{"formula": "bare Co(0001)", "case": "full inhibitor layer of acetylacetone (enol) (bound by Hacac → C5H7O2* + ½ H2), 1.47 nm² cell, 2.7 molecules per nm²", "xc": "r2SCAN+rVV10", "average carbon–cobalt distance for the bonds that attach the adsorbate to the surface [Å]": 2.10, "average oxygen–cobalt distance for the bonds that attach the adsorbate to the surface [Å]": 2.06, "mean net Bader charge of the largest adsorbed fragment per molecule [e]": -1.23, "inhibitor-induced change in the dipole moment of the cell, relative to the uninhibited surface, positive if its positive end points away from the surface [e Å]": 1.59}